SC16 GaAs, +3% [001] uniaxial strain, lateral dimensions fixed by GFN1-xTB (tight binding) -> E_strain 5.875 meV/atom, applied uniaxial stress (σ > 0 for tension) 2.784 GPa
CsCl-type RuSi (Pm3̄m), -3.6% uniaxial strain parallel to [111] by PET-OMAD-S (machine-learned potential) -> E_strain 14.87 meV/atom, applied uniaxial stress (σ > 0 for tension) -11.63 GPa
Mg₃ZnO₄ (magnesium zinc oxide) (C2/m), +1.6% (010) biaxial strain by GGA-PBEsol -> E_strain 4.815 meV/atom, average in-plane stress (tensile positive) 5.516 GPa
CaZrN₂ (calcium zirconium nitride) (R3̄m), +0.5% (0001) biaxial strain by AM05 -> E_strain 0.759 meV/atom, average in-plane stress (tensile positive) 2.095 GPa
Sn2Pb3Se2Te3 (R3m), -2.4% uniaxial strain along [1-100] by GGA-PBEsol -> E_strain 2.947 meV/atom, applied uniaxial stress (σ > 0 for tension) -1.270 GPa
RbBa₂TaO₅ (rubidium barium tantalum oxide) (Immm), +1.6% equibiaxial strain in (010), other strain components zero by GGA-PBEsol -> E_strain 6.580 meV/atom, average in-plane stress (tensile positive) 3.623 GPa
MgHgTe2 (P-4m2), +1% biaxial strain in the (001) plane by vdW-DF-cx -> E_strain 0.700 meV/atom, average in-plane stress (tensile positive) 0.326 GPa
MgCdSnS₃ (magnesium cadmium tin sulfide) (P3m1), -0.5% (112̄0) biaxial strain by GGA-PBEsol -> E_strain 0.396 meV/atom, average in-plane stress (tensile positive) -0.625 GPa
Nb4W (I4/m), +0.75% biaxial strain in the (001) plane by MACE-MPA-0 (machine-learned potential) -> E_strain 1.110 meV/atom, average in-plane stress (tensile positive) 1.352 GPa
Cd₂GeSe₄ (I4̄2m), +1.6% (001) biaxial strain by MACE-MPA-0 (machine-learned potential) -> E_strain 1.021 meV/atom, average in-plane stress (tensile positive) 0.334 GPa
ZnSiN₂ (R3̄m), +2.4% uniaxial strain parallel to [0001] by PET-MAD-S 1.6 (machine-learned potential) -> E_strain 7.540 meV/atom, applied uniaxial stress (σ > 0 for tension) 11.84 GPa
BaZnO2 (P3121), -3% uniaxial strain along [1-100], other dimensions held by GGA-PBEsol -> E_strain 6.646 meV/atom, applied uniaxial stress (σ > 0 for tension) -4.409 GPa